Calculated properties

Compound & Space group & Case & Functional & Remark & Result \\
\hline
C & - & sheet, +3% uniaxial strain along a shortest lattice vector, other dimensions held & DFT-LDA & without LO-TO splitting & highest-frequency Γ mode without LO–TO splitting 1529 cm⁻¹ \\
Zn7SSe6 & Imm2 & - & PET-OMAD-S (machine-learned potential) & - & Hill shear modulus 28.96 GPa; Young's modulus E in the Hill approximation 75.48 GPa; Poisson's ratio from the Hill-averaged bulk and shear moduli 0.303; polycrystalline P-wave velocity 4.433 km/s; v_t (polycrystal) 2.355 km/s; θ_D from elastic constants 280.1 K \\
B2AsSb & P-4m2, no. 115 & - & MACE-MPA-0 (machine-learned potential) & - & Hill shear modulus 56.07 GPa; Young's modulus E in the Hill approximation 146.9 GPa; elastic modulus C11 204.1 GPa; elastic modulus C12 69.39 GPa; elastic modulus C13 105.4 GPa; elastic modulus C33 195.7 GPa \\
InNbC2 & P3m1 & P3m1 order with 12% unlike pairs & MACE-MPA-0 (machine-learned potential) & - & E_f 0.55 eV/atom \\